Simulation summary

formula, space group, case, method, remark, E_vac − EF [eV]
Sn2Te2Se, -, "Br substituting for Se in a sheet, 1 in 7", r2SCAN+rVV10, -, 4.95
Zn2Y2Ca, -, "(100) slab, about 12 Å thick (on the ordered crystal's own axes), with Sc for the outermost Y", DFT-r2SCAN, -, 3.47
Sr3CaZn2, P4/mmm, "(110) surface, 5.5 Å film", HSE12s, -, 2.62
ReUB4, Cmmm, "(0 1 0)-oriented surface, 4.6 Å film", DFT-r2SCAN, -, 3.23
RhCa2F8, C2/m, "(1 0 0)-oriented surface, 9.0 Å film", DFT (LDA), -, 5.77
TiHfN2, I4_1/amd, "(0 0 1)-oriented surface, 8.7 Å film", HLE17, "doubtful: the run may have ended in a false, metastable or unconverged electronic or spin state", 3.16
Sn6Cu4AuCo, C2/m, "(1 0 0)-oriented surface, 12.5 Å film", DFT-PBEsol, -, 4.54
Zr3SiO, Cmcm, "(1 0 0)-oriented surface, 5.2 Å film", DFT-r2SCAN, -, 3.27